Simulation summary

Within PBEsol, Bi1 Li2 Nb1 O6 [No. 146] (remark: doubtful: it includes the strain energy of another functional's geometry) is found to have an energy of formation of -2.0 eV/atom.
Within SevenNet-0 (machine-learned potential), HgZnSSe [Pmm2] is found to have an energy of formation of -0.4 eV/atom.
Within PET-OMat-S+D3(BJ) (machine-learned potential), SnSi7C8 [P3m1] is found to have an energy of formation of -0.1 eV/atom.
Within r2SCAN, Cd1 Mn3 Se4 [No. 156] (remark: doubtful: it includes the strain energy of another functional's geometry) is found to have an energy of formation of -0.9 eV/atom.
Al1 Cu1 Ni3 [No. 198] was studied in PBE, where its energy of formation equals -0.2 eV/atom.
Within PBEsol, Co1 Ge2 Pd1 [No. 4] is found to have an energy of formation of -0.3 eV/atom.
HfGeO$_4$ (hafnium germanate) [No. 115] was studied in LAK (remark: doubtful: it includes the strain energy of another functional's geometry), where its energy of formation equals -2.6 eV/atom.
Al3 N4 Sc1 [No. 215] was studied in SevenNet-l3i5 (machine-learned potential), where its energy of formation equals -1.4 eV/atom.
CdSnP$_2$ (cadmium tin diphosphide) [No. 160] was studied in PBE, where its energy of formation equals 0.0 eV/atom. Experimentally, CdSnP2 (I-42d) has a formation enthalpy of -89.8 kJ/mol.
S3 Te1 W2 [No. 44] was studied in MACE-MPA-0+D3(BJ) (machine-learned potential), where its energy of formation equals -0.7 eV/atom.
Cl2 I2 Ta1 [No. 71] was studied in r2SCAN+D3(BJ), where its energy of formation equals -1.2 eV/atom.
Within PBE, Ba1 F2 I2 Mg1 [No. 8] is found to have an energy of formation of -2.6 eV/atom.